1. m-HfO2, defect pair of an oxygen-site vacancy and sulfur at the oxygen position, charge +1, spin 1/2, on the O site with 3 Hf at a mean 2.08 Å and the O site with 3 Hf at a mean 2.08 Å, about C1 symmetry: PBEsol on HSE06 geometries net spin magnetization summed over all Hf sites 0.62 electrons, net spin magnetization summed over all O sites 0.31 electrons, net spin magnetization summed over all S sites 0.08 electrons